Computed values

[r2SCAN+rVV10] NaBiCd2Cl8 (P2/m): [101]-direction electron mass = 0.27 m0, electron effective mass along [010] = 1.6 m0, effective electron mass at 4° to the [10−1] direction = 3.3 m0
[r2SCAN+rVV10] InAg2CsBr6 (R3): average Bader charge of Cs = 0.85 e, average Bader charge of Ag = 0.53 e, average Bader charge of In = 1.52 e, average Bader charge of Br = -0.57 e